Compound; Case; Method; Remark; Result
Si-O cleavage by aqueous HF/H3PO4 in a Si(OH)F2-OSiH3 cluster representing SiO2; 3 further explicit waters, etchant at 1 mol/L, its parts already together, associative path; r2SCAN-D4/SMD//B3LYP-D4; this method missed its lab check; "Gibbs energy of the reactant complex relative to the separated reactants (25 °C) 10.7 kJ/mol; Gibbs energy of the first transition state relative to the separated reactants (Si-F forms and H transfer, 25 °C) 25.2 kJ/mol; Gibbs energy of the first intermediate relative to the separated reactants (adduct, 25 °C) 8.7 kJ/mol; Gibbs energy of the second intermediate relative to the separated reactants (adduct, 25 °C) 35.9 kJ/mol; Gibbs energy of the product complex relative to the separated reactants (25 °C) 17.5 kJ/mol"
the aqueous cleavage of the Ge-Si bond of Ge(OSiH3)(SiH3)2-SiH3 (a cluster model of SiGe under its native oxide) by F⁻; 3 further explicit waters, etchant at 1 mol/L, associative path; r2SCAN-D4/SMD//B3LYP-D4; this method missed its lab check; "Gibbs energy of the reactant complex relative to the separated reactants (25 °C) 13.7 kJ/mol; Gibbs energy of the first intermediate relative to the separated reactants (adduct, 25 °C) 22.6 kJ/mol; Gibbs energy of the second intermediate relative to the separated reactants (with the bond broken and a new group on the center, 25 °C) 144.3 kJ/mol; Gibbs energy of the third transition state relative to the separated reactants (H transfer, 25 °C) 134.9 kJ/mol; Gibbs energy of the product complex relative to the separated reactants (25 °C) 13.9 kJ/mol"
Si–Br bond cleavage in SiH3-Br by F⁻ in aqueous solution; 3 further explicit waters, etchant at 1 mol/L, associative path; ωB97M-V/SMD//B3LYP-D4; this method missed its lab check; "Gibbs energy of the reactant complex relative to the separated reactants (25 °C) 30.7 kJ/mol; Gibbs energy of the intermediate relative to the separated reactants (adduct, 25 °C) -38.4 kJ/mol; Gibbs energy of the product complex relative to the separated reactants (25 °C) -56.2 kJ/mol"
the aqueous oxidation of the Si-C bond of Si(OSiH3)3-CH3 (a cluster model of a low-k organosilicate) by H2O2 with F⁻; 3 further explicit waters, etchant at 1 mol/L, its parts already together, multistep oxidation; PBE0-D3(BJ)/SMD//B3LYP-D4; this method missed its lab check; "Gibbs energy of the reactant complex relative to the separated reactants (25 °C) 26.9 kJ/mol; Gibbs energy of the first transition state relative to the separated reactants (Si-O forms and H transfer, 25 °C) 82.4 kJ/mol; Gibbs energy of the intermediate relative to the separated reactants (adduct, 25 °C) 77.3 kJ/mol; Gibbs energy of the second transition state relative to the separated reactants (C-O forms, Si-C breaks, O-O breaks and H transfer, 25 °C) 141.8 kJ/mol; Gibbs energy of the product complex relative to the separated reactants (25 °C) -307.5 kJ/mol"
the aqueous cleavage of the Si-C bond of Si(CH2SiH3)(OH)2-CH2SiH3 (a cluster model of SiC or SiCO) by F⁻; 3 further explicit waters, etchant at 1 mol/L, associative path; ωB97M-V/C-PCM//B3LYP-D4; this method missed its lab check; "Gibbs energy of the reactant complex relative to the separated reactants (25 °C) 13.8 kJ/mol; Gibbs energy of the first transition state relative to the separated reactants (Si-F forms, 25 °C) 54.6 kJ/mol; Gibbs energy of the intermediate relative to the separated reactants (adduct, 25 °C) 47.9 kJ/mol; Gibbs energy of the second transition state relative to the separated reactants (Si-C breaks and H transfer, 25 °C) 133.0 kJ/mol; Gibbs energy of the product complex relative to the separated reactants (25 °C) -56.3 kJ/mol"
H2F3⁻ attack on a GeH2(SiH3)-SiH3 cluster representing SiGe with Ge–Si bond rupture in aqueous medium; 3 further explicit waters, etchant at 1 mol/L, direct path with no adduct; PBE0-D3(BJ)/SMD//B3LYP-D4; this method missed its lab check; "Gibbs energy of the reactant complex relative to the separated reactants (25 °C) 32.2 kJ/mol; Gibbs energy of the transition state relative to the separated reactants (Ge-F forms, Ge-Si breaks and 2 H transfers, 25 °C) 172.2 kJ/mol; Gibbs energy of the product complex relative to the separated reactants (25 °C) 44.5 kJ/mol"
aqueous Si–N cleavage of the SiF3-NHSiH3 cluster model of SiN_x with water as the reactant and HF as the promoter; 3 further explicit waters, etchant at 1 mol/L, associative path; r2SCAN-D4/SMD//B3LYP-D4; this method missed its lab check; "Gibbs energy of the reactant complex relative to the separated reactants (25 °C) 26.9 kJ/mol; Gibbs energy of the first intermediate relative to the separated reactants (adduct, 25 °C) 15.3 kJ/mol; Gibbs energy of the second transition state relative to the separated reactants (4 H transfers, 25 °C) 10.7 kJ/mol; Gibbs energy of the second intermediate relative to the separated reactants (adduct, 25 °C) -13.4 kJ/mol; Gibbs energy of the product complex relative to the separated reactants (25 °C) -44.3 kJ/mol"
aqueous cleavage of the Ge-N bond of Ge(OH)3-NHGeH3 (a cluster model of germanium oxynitride) by acid hydrolysis with H3O⁺; 3 further explicit waters, etchant at 1 mol/L, associative path; r2SCAN-D4/SMD//B3LYP-D4; this method missed its lab check; "Gibbs energy of the reactant complex relative to the separated reactants (25 °C) -13.3 kJ/mol; Gibbs energy of the first transition state relative to the separated reactants (Ge-O forms, 25 °C) -0.3 kJ/mol; Gibbs energy of the first intermediate relative to the separated reactants (adduct, 25 °C) -18.5 kJ/mol; Gibbs energy of the second intermediate relative to the separated reactants (adduct, 25 °C) -5.4 kJ/mol; Gibbs energy of the third transition state relative to the separated reactants (Ge-N breaks and 2 H transfers, 25 °C) 22.9 kJ/mol; Gibbs energy of the product complex relative to the separated reactants (25 °C) -45.6 kJ/mol"
hydrolytic cleavage of Si(CH3)3-OSiH3 (model cluster for low-k SiOCH) at its Si–O bond with the aid of NH3 in aqueous medium; 3 further explicit waters, etchant at 1 mol/L, direct path with no adduct; ωB97M-V/C-PCM//B3LYP-D4; this method missed its lab check; "Gibbs energy of the reactant complex relative to the separated reactants (25 °C) 35.5 kJ/mol; Gibbs energy of the transition state relative to the separated reactants (Si-O forms, Si-O breaks and H transfer, 25 °C) 102.6 kJ/mol; Gibbs energy of the product complex relative to the separated reactants (25 °C) 43.6 kJ/mol"
the aqueous oxidation of the Ge-Si bond of GeH3-SiH3 (a cluster model of SiGe) by peracetic acid; 3 further explicit waters, etchant at 1 mol/L, one-step oxidation; PBE0-D3(BJ)/SMD//B3LYP-D4; this method missed its lab check; "Gibbs energy of the reactant complex relative to the separated reactants (25 °C) 23.5 kJ/mol; Gibbs energy of the transition state relative to the separated reactants (Ge-O forms, Si-O forms, Ge-Si breaks, O-O breaks and H transfer, 25 °C) 100.3 kJ/mol; Gibbs energy of the product complex relative to the separated reactants (25 °C) -389.9 kJ/mol"
aqueous cleavage of the Si-O bond of Si(CH2NH2)(OH)2-OSiH3 (a cluster model of a low-k film or a silane's monolayer) by HF with H3O⁺; 3 further explicit waters, etchant at 1 mol/L, its parts already together, associative path; ωB97M-V/C-PCM//B3LYP-D4; this method missed its lab check; "Gibbs energy of the reactant complex relative to the separated reactants (25 °C) -92.3 kJ/mol; Gibbs energy of the first transition state relative to the separated reactants (Si-F forms, 25 °C) -66.1 kJ/mol; Gibbs energy of the first intermediate relative to the separated reactants (adduct, 25 °C) -89.7 kJ/mol; Gibbs energy of the second intermediate relative to the separated reactants (adduct, 25 °C) -86.2 kJ/mol; Gibbs energy of the third transition state relative to the separated reactants (Si-O breaks, 25 °C) -88.2 kJ/mol; Gibbs energy of the product complex relative to the separated reactants (25 °C) -109.6 kJ/mol"
OH⁻-induced Si–N bond scission at the Si(OH)2-NH unit of the silicon nitride model ring Si(OH)2NH(SiH2NH) in water; 3 further explicit waters, etchant at 1 mol/L, associative path; LC-ωPBE-D3(BJ)/SMD//B3LYP-D4; this method missed its lab check; "Gibbs energy of the reactant complex relative to the separated reactants (25 °C) 3.6 kJ/mol; Gibbs energy of the first transition state relative to the separated reactants (Si-O forms, 25 °C) 47.3 kJ/mol; Gibbs energy of the intermediate relative to the separated reactants (adduct, 25 °C) 1.7 kJ/mol; Gibbs energy of the product complex relative to the separated reactants (25 °C) -100.9 kJ/mol"
OH⁻ attack on a Ga(OH)2(H2O)-AsH2 cluster representing GaAs with Ga–As bond rupture in aqueous medium; 1 further explicit water, etchant at 1 mol/L, hydrolysis; r2SCAN-D4/SMD//B3LYP-D4; "this method missed its lab check; includes the metal's uptake of water; the metal may hold too few waters; with so few waters the separated reactants lie too high, so the etchant seems too reactive"; "Gibbs energy of the reactant complex relative to the separated reactants (25 °C) -72.8 kJ/mol; Gibbs energy of the first transition state relative to the separated reactants (Ga-O forms and Ga-As breaks, 25 °C) 17.8 kJ/mol; Gibbs energy of the intermediate relative to the separated reactants (with the bond broken and no new group other than water on the metal, 25 °C) -2.6 kJ/mol; Gibbs energy of the product complex relative to the separated reactants (25 °C) -67.8 kJ/mol"
HF2⁻ attack on a GaF2(H2O)-OGa(OH)2(H2O) cluster representing Ga2O3 with Ga–O bond rupture in aqueous medium; 3 further explicit waters, etchant at 1 mol/L, a path on which the metal first binds the new group; ωB97M-V/C-PCM//B3LYP-D4; "this method missed its lab check; includes the metal's uptake of water; the metal may hold too few waters; forms with a further bridge, which can be much lower, were left out"; "Gibbs energy of the reactant complex relative to the separated reactants (25 °C) -9.6 kJ/mol; Gibbs energy of the first transition state relative to the separated reactants (Ga-F forms and H transfer, 25 °C) -8.6 kJ/mol; Gibbs energy of the first intermediate relative to the separated reactants (with the bond whole and a new group other than water on the metal, 25 °C) -40.4 kJ/mol; Gibbs energy of the second transition state relative to the separated reactants (Ga-F forms, 25 °C) -34.1 kJ/mol; Gibbs energy of the second intermediate relative to the separated reactants (with the bond whole and a new group other than water on the metal, 25 °C) -73.8 kJ/mol; Gibbs energy of the third transition state relative to the separated reactants (Ga-O breaks, 25 °C) -41.4 kJ/mol"
aqueous-phase attack of the OH⁻ ion that cleaves the Si–N bond of Si(NHSiH3)2F-NHSiH3 (a cluster representing silicon nitride); 3 further explicit waters, etchant at 1 mol/L, associative path; LC-ωPBE-D3(BJ)/SMD//B3LYP-D4; this method missed its lab check; "Gibbs energy of the reactant complex relative to the separated reactants (25 °C) 35.2 kJ/mol; Gibbs energy of the first transition state relative to the separated reactants (Si-O forms and H transfer, 25 °C) 59.2 kJ/mol; Gibbs energy of the first intermediate relative to the separated reactants (adduct, 25 °C) -9.3 kJ/mol; Gibbs energy of the second intermediate relative to the separated reactants (adduct, 25 °C) 26.4 kJ/mol; Gibbs energy of the third transition state relative to the separated reactants (Si-N breaks and H transfer, 25 °C) 28.3 kJ/mol; Gibbs energy of the product complex relative to the separated reactants (25 °C) -27.8 kJ/mol"
hydrolysis of the Si–O bond of Si(OSiH3)(CH3)2-OSiH3 (a low-k organosilicate cluster model) in aqueous solution; 3 further explicit waters, in pure water, associative path; LC-ωPBE-D3(BJ)/SMD//B3LYP-D4; this method missed its lab check; "Gibbs energy of the reactant complex relative to the separated reactants (25 °C) 23.9 kJ/mol; Gibbs energy of the first transition state relative to the separated reactants (Si-O forms, 25 °C) 127.5 kJ/mol; Gibbs energy of the first intermediate relative to the separated reactants (adduct, 25 °C) 116.4 kJ/mol; Gibbs energy of the second intermediate relative to the separated reactants (adduct, 25 °C) 131.1 kJ/mol; Gibbs energy of the product complex relative to the separated reactants (25 °C) 33.7 kJ/mol"